First-principles data

## low-density a-InGaZnO₄ (ρ = 4.75 g/cm³), metal with a share of the trapped electrons at an O vacancy holding one H (charge -1; with two electrons trapped on metals)
HSE06 ΔSCF on r²SCAN geometries results
remark: not checked against measurements; a learned potential made the glass; some sites may ionize in a larger cell; most sites are probably less stable than at charge +1
scatter (1σ) of the core-level Zn 2p binding-energy shift (over 4 sites where that is Zn): 0.57 eV